DFT results

According to HSE12s, MoIr6Rh [P-6m2] has an electronic density of states near the Fermi level (within about 0.4 eV) of 0.812 states/eV per atom.